r²SCAN run on tetragonal Be2HfF8 [I4_1/acd, no. 142] finished: bulk modulus = 58 GPa
HSE06 + SOC run on In0.1875Ga0.8125As0.5625P0.4375/In0.4375Al0.5625P on GaAs(001) finished: electron barrier from the first layer into the second = 0.0199 eV, hole barrier from the first layer into the second = 0.634 eV, calculated first layer's gap = 1.52 eV, calculated second layer's gap = 2.18 eV
r²SCAN run on W9Re [P-1] finished: bulk modulus = 326 GPa
r2SCAN+rVV10 run on CaF2(111)/CaZnF4(101), coincidence cell 2 finished: work of separation = 0.808 J/m², shortest distance across = 1.97 Å, interface dipole = -0.358 eV